La-Y-Ga-Al compound LaYGa2Al2 (space group #164) / HSE06 / DOS near E_F (about ±0.2 eV) 0.440 states/eV per atom
Ag-La-Y compound AgLa2Y (space group #119) / PBEsol / formation energy per atom 0.03 eV/atom